Simulation summary

Within DFT (r2SCAN), GdMnNi4 (F-43m) is found to have a shear modulus of elasticity of 58 GPa and an elastic modulus (E) of 154 GPa.
monoclinic TlCuO (C2/c, No. 15) was studied in r2SCAN+U, where its formation energy from the elements equals -0.63 eV atom⁻¹.
The (021) surface plane of orthorhombic TiTaO₄ (Pmn2₁, No. 31) was studied in DFT (r2SCAN), where its surface energy per unit area equals 1.05 J/m2.
Within DFT (r2SCAN), rhombohedral Y₆Sc₇Te₁₄ (R-3, No. 148) is found to have a shear modulus of elasticity of 30 GPa and an elastic modulus (E) of 77 GPa.
orthorhombic MgGe₃N₄ (P2₁2₁2₁, No. 19) was studied in r2SCAN+rVV10, where its total magnetic moment per atom equals 0.00 μB per atom.
Within Boltzmann equation in r2SCAN, with Mg's mass set to 65.4, orthorhombic MgBe₂S₃ (Cmc2₁, No. 36) (temperature: 300, mass of: Mg, mass: 65.4) is found to have a share of κ_lat due to interband phonon tunnelling at 300 K (r2SCAN, Boltzmann equation, mass substitution on one element) of 1.28 %, a four-phonon scattering fraction for heat-carrying modes at 300 K from the Boltzmann transport equation with r2SCAN and an altered atomic mass for one element of 5.7 %, a phonon mean free path at 50% cumulative lattice thermal conductivity at 300 K (BTE, r2SCAN, one element's mass changed) of 279.9 nm, a BTE-calculated LTC along the a axis at 300 K using r2SCAN with one element assigned a different mass of 14.94 W/(m·K), a b-axis lattice thermal conductivity at 300 K (BTE, r2SCAN) with the atomic mass of one element changed of 16.53 W/(m·K) and a c-axis lattice thermal conductivity at 300 K from the Boltzmann transport equation in r2SCAN with the atomic mass of one element altered of 17.73 W/(m·K).
tetragonal AlTaSiO₆ (P4₂nm, No. 102) was studied in hybrid DFT (HSE06), where its formation energy from the elements equals -2.89 eV atom⁻¹.
Within DFT (r2SCAN), orthorhombic TlAgGeTe₃ (Cmcm, No. 63) (ISPIN = 1) is found to have a mean atomic volume of 27.9 Å³ per atom.
Ca2AgNi2V3O12 (P21/c) was studied in r2SCAN+U, where its calculated VBM–CBM gap equals 2.60 eV.
Within DFT (r2SCAN), monoclinic ordered Hf₀.₅Zr₀.₅O₂ (P2₁, No. 4) is found to have a maximum directional lattice thermal conductivity at 300 K from the Boltzmann transport equation with r2SCAN of 10.10 W/(m·K).
tetragonal Rb₂MgBr₄ (I4/mmm, No. 139) (start: r²SCAN) was studied in G0W0@r2SCAN, where its lowest direct r2SCAN+G0W0 bandgap equals 7.07 eV and its difference between the direct and fundamental band gaps (G0W0 from r2SCAN) equals 0.31 eV.
rhombohedral HfSe (R-3m, No. 166) was studied in rev-vdW-DF2, where its total magnetic moment per atom equals 0.00 μB per atom.